Task: estimate the r2SCAN meta-GGA result for monoclinic intermetallic Zr2AuAl2 (space group C2/m) (remark: metallic, and in good metals electrons carry most of the heat).
Answer: Pugh's ratio B/G 2.02, compressional wave velocity 5.29 km s⁻¹, transverse elastic wave velocity v_t 2.89 km s⁻¹, mean acoustic wave velocity 3.22 km s⁻¹, Debye temperature 358 K and minimum lattice thermal conductivity 0.86 W/(m·K)

Task: estimate the r2SCAN meta-GGA result for hexagonal gold gallium oxide AuGaO2 (space group P63/mmc).
Answer: bulk modulus B_0 179 GPa

Task: estimate the r2SCAN+U shifted to the HSE06 gap result for orthorhombic manganese chromium niobium oxide MnCr2NbO8 (space group Cmmm).
Answer: refractive index n_a at 589 nm 2.94, index of refraction for b-polarized light (589 nm) 2.53 and refractive index n_c at 589 nm 1.87

Q: What does r2SCAN meta-GGA give for monoclinic intermetallic Zr3GaAl3 (space group C2/m)?
A: The mean imaginary dielectric constant ε₂ due to interband transitions at wavelengths of 800 to 2500 nm is 31.

Task: estimate the r2SCAN meta-GGA result for monoclinic intermetallic Rh5Ir (space group C2/m).
Answer: shear elastic modulus 175 GPa, Young's modulus E 440 GPa, ν 0.25, ρ_calc 14.2 g/cc, bulk modulus of elasticity 299 GPa and A^U 0.25

Task: estimate the r2SCAN meta-GGA result for trigonal intermetallic Y2Cu6Al (space group P-3m1).
Answer: unscreened plasma energy of the conduction electrons 4.40 eV, minimum Drude plasma frequency over polarization directions 4.14 eV, lowest plasmon excitation energy 13.51 eV, Q_LSP (−ε′/ε″) at 633 nm 1.1, α_s (opaque sample) 29 % and visible light transmittance of a 10 nm film 33 %

Q: What does r2SCAN shifted to the HSE06 gap give for trigonal silver platinum sulfide AgPt2S3 (space group P-3m1)?
A: The calculated absorption onset relative to the band gap is 0.40 eV, the E_onset (direct absorption, α = 10/μm) is 1.44 eV, the direct contribution to the absorption coefficient at 589 nm is 39 per μm and the limiting efficiency of a 0.5-micrometre-thick solar cell based on the direct absorption spectrum is 21.0 %.

Q: What does r2SCAN meta-GGA give for NdCuSi (space group P63/mmc)?
A: The Bader volume averaged over Nd sites is 20.0 Å³, the Bader volume averaged over Cu sites is 17.4 Å³ and the Bader volume averaged over Si sites is 23.5 Å³.

Task: estimate the r2SCAN meta-GGA result for tetragonal barium manganese germanide BaMnGe (space group P4/nmm).
Answer: C11 87.5 GPa, C12 5.0 GPa, C13 19.6 GPa, C33 32.2 GPa, C44 19.9 GPa and C66 36.2 GPa

Q: What does r2SCAN meta-GGA give for triclinic Am4Se7S (space group P1)?
A: The heat of formation is -1.57 eV per atom.

Q: What does r2SCAN+rVV10 shifted to the HSE06 gap give for trigonal cesium lanthanum magnesium iodide CsLaMgI6 (space group P312)?
A: The refractive index perpendicular to the c axis at 589 nm is 1.95 and the refractive index n_c at 589 nm is 1.90.

Task: estimate the r2SCAN meta-GGA result for orthorhombic NaOH (space group Pbcm).
Answer: size of the O NMR quadrupolar coupling C_Q 8.53 MHz, highest-frequency O NQR line 2.56 MHz, EFG tensor eigenvalue V_zz for H 4.38 ×10²¹ V/m², η of the EFG at H 0.01, size of the H NMR quadrupolar coupling C_Q 0.303 MHz and highest-frequency H NQR line 0.228 MHz

Q: What does r2SCAN meta-GGA give for monoclinic ZnH2Se2O6 (space group P21/c)?
A: The electron effective mass m_n* (density of states) is 2.4 m_0, the conduction band effective density of states N_c at 300 K is 9.3e+19 cm⁻³, the gap to the next-higher conduction band is 0.13 eV, the hole effective mass is 5.2 m_0, the hole density-of-states effective mass is 7.5 m_0 and the hole effective density of states (Nv) at 300 K is 5.2e+20 cm⁻³.

Q: What does r2SCAN+rVV10 give for SmSI (space group R-3m)?
A: The m_h (∥ ab) is 1.2 m_0 and the m_h* along c is 0.57 m_0.

Task: estimate the r2SCAN+rVV10 result for C11H12ClN3O (space group P-1).
Answer: Bader volume averaged over C sites 9.5 Å³, Bader volume averaged over H sites 5.0 Å³, Bader volume averaged over O sites 19.6 Å³, Bader volume averaged over N sites 13.5 Å³ and Bader volume averaged over Cl sites 33.2 Å³

Q: What does r2SCAN meta-GGA give for cubic intermetallic CaAcZnGa (space group F-43m)?
A: The Fermi-level DOS including spin-orbit effects is 0.34 per eV per atom.

Q: What does r2SCAN meta-GGA give for Ca8Ag2Au (space group C2/m)?
A: The number of 4d electrons per silver atom in filled states is 9.9, the DOS-weighted average of E − E_F over occupied Ag 4d states is -5.07 eV, the number of 5d electrons per gold atom in filled states is 9.9 and the DOS-weighted average of E − E_F over occupied Au 5d states is -4.99 eV.

Task: estimate the r2SCAN meta-GGA result for TiV2O7 (space group Pa-3).
Answer: Pugh's ratio B/G 1.75, compressional wave velocity 6.57 km s⁻¹, transverse elastic wave velocity v_t 3.74 km s⁻¹, mean acoustic wave velocity 4.15 km s⁻¹, Debye temperature 494 K and minimum lattice thermal conductivity 1.2 W/(m·K)

Task: estimate the r2SCAN+rVV10 result for tetragonal KIBr (space group I4/mmm).
Answer: effective mass of electrons in the (001) plane 2.6 m_0 and m_e*[001] 0.31 m_0

Q: What does r2SCAN+rVV10 give for tetragonal Gd2O2IBr (space group P4mm)?
A: The mean-field estimate of the ordering temperature is 12 K, the Curie–Weiss temperature is -27 K and the magnon bandwidth W is 0.91 meV.

Task: estimate the r2SCAN shifted to the HSE06 gap result for trigonal LuCs3Sb2O6 (space group P-3m1).
Answer: refractive index perpendicular to the c axis at 589 nm 1.98 and refractive index n_c at 589 nm 1.89

Task: estimate the r2SCAN meta-GGA result for orthorhombic intermetallic Fe3Rh3Pd2 (space group Immm).
Answer: magnetisation μ_0M 1.48 T and spin polarization at the Fermi level -57 %

Task: estimate the HSE06 hybrid DFT result for monoclinic calcium manganese oxide Ca3MnO4 (space group C2/m).
Answer: max abs(m) in Mn atomic spheres 4.35 Bohr magnetons

Task: estimate the r2SCAN meta-GGA result for orthorhombic intermetallic Hf6MnFe5 (space group Immm).
Answer: Hf 5d PDOS at E_F (states/eV/Hf atom) 0.11, Mn 3d PDOS at E_F (states/eV/Mn atom) 0.27 and Fe 3d PDOS at E_F (states/eV/Fe atom) 0.17